| compound | system | functional | remark | result |
|---|---|---|---|---|
| amorphous In-Zn oxide (In:Zn = 1:2) | O atom (neighbours Zn at 1.83 Å (which has 3 O), Zn at 2.07 Å (4 O), Zn at 2.08 Å (4 O), Zn at 2.09 Å (4 O); 2.38 Å from the defect) at an O vacancy (charge +2; the missing O was bonded to 1 In and 3 Zn; nearest metals Zn at 2.1 Å, Zn at 2.3 Å, In at 2.6 Å, Zn at 2.9 Å and Zn at 2.9 Å), 1 eV broadening, energy scale calibrated to ZnO's measured peak | LAK with a full core hole on r2SCAN geometries | not checked against measurements; a learned potential made the glass | O K-edge absorption cross section at the 1st of 4 peaks 0.84 Mb; maximum cross-section σ_max of O K-edge absorption peak 2 of 4 0.85 Mb; O K-edge absorption cross section at the 3rd of 4 peaks 0.71 Mb; photoabsorption cross-section σ at O K-edge peak 4 of 4 0.52 Mb |
| amorphous InGaZnO4 of low density (5.24 g/cm³) | O atom (neighbours Ga at 1.86 Å (which has 4 O), Zn at 1.94 Å (4 O), In at 2.21 Å (6 O)), defect-free, quenched sample 5, 1 eV broadening, energy scale calibrated to ZnO's measured peak | LAK with a full core hole on r2SCAN geometries | not checked against measurements; a learned potential made the glass | O K-edge absorption cross section at the 1st of 4 peaks 1.04 Mb; maximum cross-section σ_max of O K-edge absorption peak 2 of 4 0.78 Mb; O K-edge absorption cross section at the 3rd of 4 peaks 0.48 Mb; photoabsorption cross-section σ at O K-edge peak 4 of 4 0.49 Mb |
| amorphous Ga-Zn oxide (Ga:Zn = 1:5) | O atom (neighbours Ga at 1.80 Å (which has 4 O), Ga at 1.82 Å (4 O), Zn at 1.96 Å (4 O)), defect-free, quenched sample 1, 1 eV broadening, energy scale calibrated to ZnO's measured peak | r2SCAN with a full core hole | not checked against measurements; a learned potential made the glass | O K-edge peak absorption cross section (single peak) 1.23 Mb |
| a-Ga-Zn-O (cation ratio Ga:Zn = 1:2) | O atom (neighbours Ga at 1.92 Å (which has 5 O), Zn at 1.93 Å (4 O), Zn at 1.94 Å (4 O)), defect-free, melt-quenched sample 2, broadened by 1 eV, energy scale aligned to the experimental peak of ZnO | r2SCAN with half a core hole | not checked against measurements; a learned potential made the glass | O K-edge absorption cross section at the 1st of 3 peaks 1.17 Mb; maximum cross-section σ_max of O K-edge absorption peak 2 of 3 0.88 Mb; O K-edge absorption cross section at the 3rd of 3 peaks 0.57 Mb |
| amorphous multicomponent oxide with In, Ga and Zn cations in a mole ratio of 1:4:1 | O atom (neighbours Ga at 1.82 Å (which has 4 O), Zn at 1.87 Å (4 O), Zn at 1.95 Å (4 O)), quenched structure 6 without defects, reorganized into a lower-energy form, spectrum broadened by 1 eV, energy scale aligned using the measured ZnO peak | r2SCAN with a full core hole | not checked against measurements; a learned potential made the glass | O K-edge absorption cross section at the 1st of 2 peaks 1.27 Mb; maximum cross-section σ_max of O K-edge absorption peak 2 of 2 0.32 Mb |
| a-In-Ga-O (cation ratio In:Ga = 1:2) | O atom (neighbours Ga at 1.79 Å (which has 4 O), Ga at 1.89 Å (5 O), Ga at 2.00 Å (6 O)), defect-free, melt-quenched sample 2, broadened by 1 eV, energy scale aligned to the experimental peak of ZnO | r2SCAN with half a core hole | not checked against measurements; a learned potential made the glass | O K-edge absorption cross section at the 1st of 4 peaks 1.34 Mb; maximum cross-section σ_max of O K-edge absorption peak 2 of 4 1.03 Mb; O K-edge absorption cross section at the 3rd of 4 peaks 0.95 Mb; photoabsorption cross-section σ at O K-edge peak 4 of 4 0.41 Mb |
| amorphous multicomponent oxide with In, Ga and Zn cations in a mole ratio of 3:2:1 | O atom (neighbours Ga at 1.84 Å (which has 4 O), Ga at 1.92 Å (5 O), In at 2.08 Å (6 O)), defect-free, melt-quenched sample 3, broadened by 1 eV, energy scale aligned to the experimental peak of ZnO | r2SCAN with a full core hole | not checked against measurements; a learned potential made the glass | O K-edge absorption cross section at the 1st of 4 peaks 0.92 Mb; maximum cross-section σ_max of O K-edge absorption peak 2 of 4 0.81 Mb; O K-edge absorption cross section at the 3rd of 4 peaks 0.83 Mb; photoabsorption cross-section σ at O K-edge peak 4 of 4 0.66 Mb |